First-principles data

When GaSb–AlSb alloy (40% AlSb) doped with Mg to 10^18.6 cm⁻³, grown at 450 °C, anion share 0.5 and a hydrogen partial pressure of 10^−3 bar, with a post-growth anneal at 350 °C is calculated with VASP (PBEsol with hybrid band edges) (remark: in holes, at the solubility limit), the log10 of the doping limit per cm³ is 18.34.

We ran our DFT code (r2SCAN) on ZnTe with As impurities at 10^19.3 cm⁻³, grown at 500 °C under conditions corresponding to 0 on a scale from anion-poor (0) to anion-rich (1) (remark: in holes, at the solubility limit) and found that its log10 of the doping limit per cm³ is 19.61.